- magnesium and niobium co-doped zinc blende GaN, 4.17 at.% Mg and 2.08 at.% Nb on the cation sublattice, σ = 0, single SQS configuration, Ga45Mg2NbN48: DFT (r2SCAN) (remark: not checked against measurements) lattice constant a 4.515 Å
- oxygen atom transfer between MoI4 and N2O to give MoOI4 and N2 in the gas phase: ωB97X-D3(BJ) Mo-O distance (new bond in the first product) 1.63 Å, Mo-O Mayer bond order (new bond in the first product) 2.17, Hirshfeld charge on the Mo in the first product 0.60 e